Calculated properties

[r2SCAN+U+rVV10] RbTl₂MoBr₈ [P2/m, monoclinic]: m* of holes at 4° from the c-axis = 0.68 m0, b-axis hole effective mass = 0.95 m0, hole effective mass mh* at 4° from the (100) normal = 3.6 m0
[r2SCAN+rVV10] KLiInBr₃ [P2₁/m, monoclinic]: b-axis hole effective mass = 5.3 m0, hole effective mass at 7° from [101] = 9.1 m0, hole effective mass at 7° from [101̄] = 39 m0
[r2SCAN+rVV10] C₅H₄CuNS [C2/c, monoclinic]: hole effective mass at 5° from [101̄] = 2.7 m0, b-axis hole effective mass = 4.1 m0, mh at 24° to the (001) plane normal = 4.2 m0
[r2SCAN] K₂B₁₀O₁₄(OH)₄·H₂O [P1̄, triclinic]: hole effective mass at 18° from [111̄] = 10 m0, hole effective mass at 20° from [111] = 11 m0, hole effective mass at 23° from [11̄1̄] = 18 m0
[r2SCAN] Ba7H12I2 [P-6]: hole effective mass in the ab plane = 3.8 m0, c-axis hole mass mh,c = 0.85 m0
[r2SCAN+rVV10] C₁₀H₉O₃N₂Cl·H₂O [P1, triclinic]: m*h,a = 1.6 m0, m* of holes at 7° from the c-axis = 8.6 m0
[r2SCAN+U+rVV10] K₃CoBr₅ [I4/mcm, tetragonal]: hole effective mass in the ab plane = 3.0 m0, c-axis hole mass mh,c = 18 m0
[r2SCAN] Na₃HO [P2₁/m, monoclinic]: b-axis hole effective mass = 0.78 m0
[r2SCAN] CaZrTeO6 [P-31c]: hole effective mass in the ab plane = 6.2 m0, c-axis hole mass mh,c = 7.5 m0
[r2SCAN+rVV10] C14H18Br2N2Pd [P-1]: hole band mass in a direction inclined at 5° to [100] = 3.5 m0, hole effective mass at 25° from [101] = 12 m0
[r2SCAN] Na2YCuF8 [P-1]: m*h,a = 1.7 m0
[r2SCAN+U] BaCoSiO₄ [P6₃, hexagonal]: hole effective mass in the ab plane = 45 m0, c-axis hole mass mh,c = 40 m0
[r2SCAN] CsUNpO₆ [Imma, orthorhombic]: c-axis hole mass mh,c = 13 m0, b-axis hole effective mass = 16 m0, m*h,a = 19 m0
[r2SCAN+U] Fe₂BP₃O₁₂ [P6₃/m, hexagonal]: hole effective mass in the ab plane = 24 m0, c-axis hole mass mh,c = 7.0 m0
[r2SCAN] Pr2US5 [Pnma]: b-axis hole effective mass = 1.3 m0, c-axis hole mass mh,c = 7.0 m0, m*h,a = 25 m0
[r2SCAN] Zn₂InCr₃S₈ [R3̄m, rhombohedral]: hole effective mass in the ab plane = 2.8 m0, c-axis hole mass mh,c = 2.7 m0
[r2SCAN+rVV10] InOCl [Pmmn, orthorhombic]: b-axis hole effective mass = 0.74 m0, m*h,a = 2.9 m0, c-axis hole mass mh,c = 15 m0
[r2SCAN] BaMnS3 [Pnma]: b-axis hole effective mass = 0.69 m0, c-axis hole mass mh,c = 1.0 m0, m*h,a = 2.5 m0
[r2SCAN+rVV10] BaScSe₃ [C2/m, monoclinic]: b-axis hole effective mass = 0.63 m0, m* of holes at 2° from the c-axis = 0.88 m0, hole effective mass mh* at 2° from the (100) normal = 10 m0
[r2SCAN] RbPu4O12 [C2/m]: m* of holes at 13° from the c-axis = 2.3 m0, b-axis hole effective mass = 4.4 m0, hole effective mass mh* at 13° from the (100) normal = 7.6 m0
[r2SCAN] HfZrON₂ [I4mm, tetragonal]: hole effective mass in the ab plane = 0.46 m0
[r2SCAN] ordered Sn₀.₅Si₀.₅F₃ [C2/c, monoclinic]: hole band mass in a direction inclined at 3° to [100] = 1.4 m0, mh at 3° to the (001) plane normal = 8.2 m0, b-axis hole effective mass = 11 m0
[r2SCAN+rVV10] C₆H₆ClN [P2₁/c, monoclinic]: hole effective mass perpendicular to the bc plane = 2.0 m0, c-axis hole mass mh,c = 22 m0, b-axis hole effective mass = 24 m0
[r2SCAN+U] Co₄InO₈ [Cm, monoclinic]: b-axis hole effective mass = 5.1 m0, mh at 17° to the (001) plane normal = 5.2 m0, hole band mass in a direction inclined at 17° to [100] = 6.1 m0
[r2SCAN+rVV10] Ac₂SiI₂ [R3̄m, rhombohedral]: hole effective mass in the ab plane = 0.61 m0, c-axis hole mass mh,c = 21 m0
[r2SCAN+rVV10] C7H8ClNO3S [Cc]: mh at 16° to the (001) plane normal = 4.3 m0, b-axis hole effective mass = 8.2 m0, hole band mass in a direction inclined at 16° to [100] = 19 m0
[r2SCAN] GdOF [P4/nmm, tetragonal]: hole effective mass in the ab plane = 1.6 m0, c-axis hole mass mh,c = 34 m0
[r2SCAN] Tl₂PbRh₂O₆ [C2/m, monoclinic]: b-axis hole effective mass = 1.2 m0, hole effective mass at 18° from [101̄] = 2.7 m0, hole effective mass at 8° from [101] = 3.5 m0
[r2SCAN+rVV10] Sr₂LaPaP₄ [P2/m, monoclinic]: hole effective mass mh* at 19° from the (100) normal = 0.28 m0, b-axis hole effective mass = 0.76 m0, m* of holes at 19° from the c-axis = 1.3 m0
[r2SCAN+rVV10] InCl₂ [Pnna, orthorhombic]: c-axis hole mass mh,c = 0.82 m0, m*h,a = 2.2 m0, b-axis hole effective mass = 16 m0
[r2SCAN+rVV10] AgHg₂NpO₆ [P1̄, triclinic]: hole band mass in a direction inclined at 19° to [100] = 2.0 m0, hole effective mass at 6° from [101] = 3.3 m0, mh* (11° from b*) = 3.6 m0
[r2SCAN+rVV10] Rb2GeBr4 [I4/mmm]: hole effective mass in the ab plane = 0.097 m0